First-principles data

| formula | space group | case | functional | remark | result |
|---|---|---|---|---|---|
| reaction Ru(MeCp)2* → Ru(MeCp)* + (MeCp)* on Ru(0001) precovered with 7.5 CO per nm² | - | surface cell area 1.59 nm² | harmonic transition-state theory on optB88-vdW//rev-vdW-DF2 | the same calculation in rev-vdW-DF2 missed its lab check on clean surfaces' barriers; may be too fast, as any rise to the separated fragments isn't counted | log10 of the forward rate constant in s⁻¹ (200 °C) -1.6; log10 of the forward rate constant in s⁻¹ (300 °C) 0.9; log10 of the forward rate constant in s⁻¹ (400 °C) 2.6 |
| O vacancy near the interface of amorphous Al₂O₃ on monolayer MoS₂ | - | 6.2 Å into the amorphous Al2O3 from interface 1, total charge 0, reaction: the O vacancy + H2 → 2 H on its cations | HISS + transition-state theory with a kT/h prefactor | one path at one site in one model; may include a change elsewhere in the stack; more than one step, with one saddle converged; not checked against measurements | log10 of the zero-point-corrected reverse rate per second (at 125 °C) -27.3; log10 of the zero-point-corrected reverse rate per second (at 400 °C) -10.6 |
| monoclinic ZrO2 | P21/c | Cr on Zr's site, charge -2, spin 2, about C1 symmetry, nucleus: O with 1 Cr at 2.00 Å and 2 Zr at 2.00 to 2.10 Å, 2.0 Å from the atom with the most spin | r2SCAN on HSE06 geometries | in a test radical the isotropic part was over 25% off the all-electron value | isotropic ¹⁷O hyperfine coupling a 1.91 MHz; axial ¹⁷O hyperfine coupling b (A∥ = a + 2b) 0.37 MHz |
| splitting of surface-bound HCOOH into surface-bound COOH and H on the rhodium (211) surface already carrying 1.7 cyclopentadienyl ligands per square nanometer | - | surface cell area 1.78 nm² | harmonic transition-state theory on optB88-vdW//rev-vdW-DF2 | the same calculation in rev-vdW-DF2 missed its lab check on clean surfaces' barriers; the barrier may be too high, as the path starts above the reactants' lowest state; the layer rearranges into a higher form than its reference, and a lower one may exist; the search may have missed a lower arrangement of the layer; any barrier to entering the layer is left out; the saddle is mainly another motion than the bond's breaking | log10 of the reaction probability per collision from the gas (300 °C, if the layer doesn't block it) -0.2 |
| hexagonal lanthanum(III) oxide | P3̄m1, No. 164 | pair made of a N-for-O substitution and a Zr-for-La substitution (N_O–Zr_La), charge +3, spin 1/2, on the O site with 4 La at a mean 2.39 Å, about C1 symmetry, nucleus: La with 7 O at 2.32 to 2.75 Å and 1 N at 3.26 Å, 3.26 Å from the atom with the most spin | r2SCAN on HSE06 geometries | the isotropic part lacks core polarization | isotropic ¹³⁹La hyperfine coupling a 17.4 MHz; axial ¹³⁹La hyperfine coupling b (A∥ = a + 2b) 6.03 MHz |
| rearranged form of α-cristobalite SiO2(101) with NH2, after replacing 2.5 NH2 per nm² by F | - | reaction NH2(surface) + 1/2 F2(g) → F(surface) + 1/2 N2(g) + H2(g), 1.63 nm² cell | rev-vdW-DF2//r2SCAN+rVV10 | not checked against measurements; the surface is metastable, as it has a lower form | mean reaction energy (from zero up to this coverage) -2.63 eV |
| t-Hf₀.₅Zr₀.₅O₂ (100) slab in vacuum (P42/nmc, 8 cation layers) | - | indexed with a = 3.6 Å, b = 3.6 Å, c = 5.2 Å, alternating Hf/Zr layers, coverage of 3 HF per 37 Å² surface cell on each side | r2SCAN+rVV10 | not checked against measurements; the bare film is only metastable; it may have no barrier to the lower form; only metastable | energy change from the bare film (per HF taken up, negative if favorable) -2.089 eV |
| zinc(II) oxide | - | vanadium-for-Zn substitution, μ_tot(q = +2) = 1 μB, μ_tot(q = +1) = 2 μB | HISS | such values missed their lab check | relaxation energy (charge +2, from the geometry of charge +1) 1.25 eV; Huang Rhys factor (charge +2, from the geometry of charge +1) 21; effective phonon energy (charge +2, along the +2/+1 configuration coordinate) 57 meV; relaxation energy (charge +1, from the geometry of charge +2) 1.31 eV; Huang Rhys factor (charge +1, from the geometry of charge +2) 23; effective phonon energy (charge +1, along the +2/+1 configuration coordinate) 54 meV |